[DFT (PBE)] monoclinic ordered Mg₀.₇₅Zn₀.₂₅O(010) [C2/m], 4.5 Å thick: E_vac − E_CBM = 3.71 eV
[DFT (PBEsol)] orthorhombic ordered Zr₀.₅Ti₀.₅O₂(100) [Pmma], 9.7 Å thick: E_vac − E_CBM = 4.21 eV
[revPBE] Cr2O2BrCl, sheet: IP = 5.30 eV
[r2SCAN meta-GGA] orthorhombic BaHf₂O₆Sr [Cmmm], nitrogen substitutional on oxygen (site 2 of 3), x_N = 16.7%: total magnetic moment per cell = 1 Bohr magnetons, largest single-site spin moment (m_max) = 0.649 Bohr magnetons
[DFT (PBEsol)] trigonal Pd₂Rh(0001) [P3̄m1], 6.7 Å thick: E_surf = 1.70 J/m^2
[DFT (PBE)] GaAl2PAs2 [Imm2], (010) surface, 6.0 Å film: IP = 5.35 eV
[DFT (PBE)] monoclinic InN₆Sc₅ [C2/m]: lowest q = 0 optical phonon frequency ν_opt (minus sign if imaginary) = 122.9 cm⁻¹
[HSE06@PBE] monoclinic ZrO2 [P21/c], (010) surface, 5.2 Å film: IP = 4.99 eV